Computed values

## Fe5Co2Pd2Ni (P4/mmm), chromium incorporated on the iron sublattice (next to 4 Co, 4 Fe and 4 Pd), 20% Cr
r2SCAN results
remark: doubtful: it relaxed to a cell whose proportions differ from the given one's by over 8%
density of states within about 0.4 eV of the Fermi level: 0.714 states/eV per atom
spin polarisation near the Fermi level: -20.02 %
net spin moment of the cell: 19.47 μB
largest spin moment on one atom: 3.251 μB